Computed values

We ran LDA on r2SCAN+rVV10 geometries on the Ir(111)/Pca2_1-Hf0.5Zr0.5O2(111)/Ir(111) junction in short circuit (6 cation planes thick, ordered alloy, fcc Ir strained to fit the film, abrupt single-domain model, polarization counted from cubic fluorite, with 1/2 O added and 1/2 H added for each outermost cation at its top interface, polarized toward the top interface) (remark: not checked against measurements; includes any change in the interface's reconstruction) and found that its energy of OH addition to the stoichiometric interface with respect to O2 and H2 at 0 K, uncorrected is -3.20 eV per OH added.